According to PET-OMAD-S (machine-learned potential), TiMoC (No. 156) (remark: doubtful: the cell is unstable against strain in DFT) has a C44 of 45.28 GPa, a Poisson's ratio (Hill) of 0.348, a longitudinal sound speed in the polycrystalline material of 6.611 km s⁻¹, a transverse acoustic velocity vT in polycrystalline form of 3.191 km s⁻¹ and a Debye characteristic temperature from elastic data of 463.1 K.
According to DFT-PBE, TaTe4 (P4/mcc) has a C44 of 12.51 GPa, a Poisson's ratio (Hill) of 0.247, a longitudinal sound speed in the polycrystalline material of 2.804 km s⁻¹, a transverse acoustic velocity vT in polycrystalline form of 1.625 km s⁻¹ and a Debye characteristic temperature from elastic data of 171.9 K.
At the PET-OMat-S (machine-learned potential) level, Al2AsSb (No. 156) shows a C44 of 27.18 GPa.
At the MACE-MPA-0 (machine-learned potential) level, Rb3TaO8 (No. 121) shows a C44 of 14.64 GPa, a Poisson's ratio (Hill) of 0.307, a longitudinal sound speed in the polycrystalline material of 3.678 km s⁻¹, a transverse acoustic velocity vT in polycrystalline form of 1.940 km s⁻¹ and a Debye characteristic temperature from elastic data of 247.2 K.
According to MACE-MPA-0 (machine-learned potential), LuGaO3 (No. 161) has a C44 of 64.48 GPa and a highest Γ-point phonon frequency of the simulation cell of 615.4 cm⁻¹.
At the PET-MAD-S 1.6+D3(BJ) (machine-learned potential) level, TiSiC2 (No. 160) shows a C44 of 66.14 GPa and a Poisson's ratio (Hill) of 0.272.
At the PET-OMat-S (machine-learned potential) level, Cd2HgS2Se (P3m1) shows a C44 of 13.57 GPa.
At the PET-OMat-S (machine-learned potential) level, InGa2Bi3 (No. 119) shows a C44 of 20.87 GPa, a Poisson's ratio (Hill) of 0.301, a longitudinal sound speed in the polycrystalline material of 2.819 km s⁻¹, a transverse acoustic velocity vT in polycrystalline form of 1.504 km s⁻¹ and a Debye characteristic temperature from elastic data of 151.6 K.
At the MACE-MPA-0 (machine-learned potential) level, Cd3In (No. 166) (remark: doubtful: it relaxed to a cell whose proportions differ from the given one's by over 8%) shows a C44 of 6.40 GPa, a Poisson's ratio (Hill) of 0.463, a longitudinal sound speed in the polycrystalline material of 2.249 km s⁻¹, a transverse acoustic velocity vT in polycrystalline form of 0.590 km s⁻¹ and a Debye characteristic temperature from elastic data of 69.44 K.
According to MACE-MPA-0 (machine-learned potential), Sn4S5Se3 (R3m) has a C44 of 20.12 GPa, a Poisson's ratio (Hill) of 0.233, a longitudinal sound speed in the polycrystalline material of 3.686 km s⁻¹, a transverse acoustic velocity vT in polycrystalline form of 2.176 km s⁻¹ and a Debye characteristic temperature from elastic data of 244.1 K.
According to PET-OMat-S (machine-learned potential), SrPtZnGa (R3m) has a C44 of 15.25 GPa, a Poisson's ratio (Hill) of 0.342, a longitudinal sound speed in the polycrystalline material of 3.455 km s⁻¹, a transverse acoustic velocity vT in polycrystalline form of 1.693 km s⁻¹ and a Debye characteristic temperature from elastic data of 198.4 K.
According to EAM (force field), TiCu (P-6m2) (remark: doubtful: it relaxed to a cell whose proportions differ from the given one's by over 8%) has a C44 of 37.03 GPa.